Computed values

HSE06 hybrid DFT predicts that V_Hf (q = 0) (next to 2 C and 4 N) in Hf₂Nb₂CN₃ (P4/mmm, tetragonal) (supercell size: 32 atoms) has a density of states within about 0.4 eV of the Fermi energy of 0.229 states/eV per atom.

HSE06 hybrid DFT predicts that Zn_Cu (site 2 of 2) in ordered Ba₀.₅Sr₁.₅Cu (C2/m, monoclinic) (1 in every 12 substituted) has a density of states within about 0.4 eV of the Fermi energy of 0.745 states/eV per atom.

HSE06 hybrid DFT gives a neutral W vacancy (site 3 of 3) in W3MoRu12 (Pmm2) (32-atom cell) a density of states within about 0.4 eV of the Fermi energy of 0.758 states/eV per atom.

BEEF-vdW gives Nb_As (q = 0) in TiNbCAs (P-3m1, trigonal) (supercell size: 32 atoms) a density of states within about 0.4 eV of the Fermi energy of 0.391 states/eV per atom.

vdW-DF3-opt2 predicts that beta-Nb2C (P-31m) has a density of states within about 0.4 eV of the Fermi energy of 0.502 states/eV per atom.

r2SCAN+SOC gives Ti₂VMo₂ (R-3m, rhombohedral) a density of states within about 0.4 eV of the Fermi energy of 1.158 states/eV per atom.

GGA-PBEsol gives Cd substituting for Ag (site 2 of 5) in Pd4Ag5Sn3 (P3m1) (1 in 20) a density of states within about 0.4 eV of the Fermi energy of 0.392 states/eV per atom.

GGA-PBEsol predicts that Al_Sn in Ba₃LaSn₂O₉ (P-3m1, trigonal) (1 in every 4 substituted) has a density of states within about 0.4 eV of the Fermi energy of 0.690 states/eV per atom.

BLYP predicts that Si_Ge (site 2 of 3) in Ti₃Ta₃Ge₄ (C2, monoclinic) (1 in every 12 substituted) has a density of states within about 0.4 eV of the Fermi energy of 0.418 states/eV per atom.

MS-PBEl gives Hf2ZrS4Te2 (P-3m1) a density of states within about 0.4 eV of the Fermi energy of 0.229 states/eV per atom.

SG4 predicts that Zr₃W₃Al₂C₄ (P-3m1, trigonal) has a density of states within about 0.4 eV of the Fermi energy of 0.371 states/eV per atom.

r2SCAN+rVV10 gives a neutral Mg interstitial in Mg3Y3RhPd2 (P31m) (27-atom cell) a density of states within about 0.4 eV of the Fermi energy of 0.636 states/eV per atom.

r2SCAN meta-GGA predicts that Hf₃Ti₂Pt₃ (P6₃/mcm, hexagonal) has a density of states within about 0.4 eV of the Fermi energy of 0.803 states/eV per atom.

HSE06 hybrid DFT gives La₉Al₃N₂ (P-3m1, trigonal) a density of states within about 0.4 eV of the Fermi energy of 0.605 states/eV per atom.

OFR2 gives P_C (site 2 of 2) in Zr₈C₃N₂ (C2/m, monoclinic) (1 in every 6 substituted) a density of states within about 0.4 eV of the Fermi energy of 0.459 states/eV per atom.

r2SCAN+rVV10 gives V_Al (q = 0) (site 4 of 5) in Mo₂NiAl₉ (P1, triclinic) (supercell size: 36 atoms) a density of states within about 0.4 eV of the Fermi energy of 0.446 states/eV per atom.